## Bi on Nb's site in amorphous NbN, mean over sites
RPBE on r2SCAN geometries results
remark: not checked against measurements; a learned potential made the glass; sites were chosen for an easy hop of the host's atom
barrier to hop into a neighbouring Nb vacancy: 0.70 eV

## Sn on Nb's site in amorphous NbN, mean over sites
RPBE on r2SCAN geometries results
remark: not checked against measurements; a learned potential made the glass; sites were chosen for an easy hop of the host's atom
barrier to hop into a neighbouring Nb vacancy: 0.74 eV